First-principles data

OH-terminated α-cristobalite SiO₂(101), 4.9 single SiOH/nm², reaction O-Fe(iPr-amd)* + H2S → O-Fe(SH)* + HiPr-amd (co-reactant's ligand exchange; following O-H* + Fe(iPr-amd)2 → O-Fe(iPr-amd)* + HiPr-amd; the grafted Fe is bonded to one O and one OH of the surface; iPr-amd = N,N'-diisopropylacetamidinato), 1.63 nm² cell
functional: ωB97M-V//r²SCAN+rVV10
remark: r2SCAN+rVV10 missed its lab check on barriers
activation barrier from the adsorbed state: 0.27 eV
saddle-point energy relative to the separated reactants: -0.28 eV
Ea,rev (from adsorbed products): 1.25 eV
Ea,overall incl. desorption (largest energy increase from any state to a later one): 1.91 eV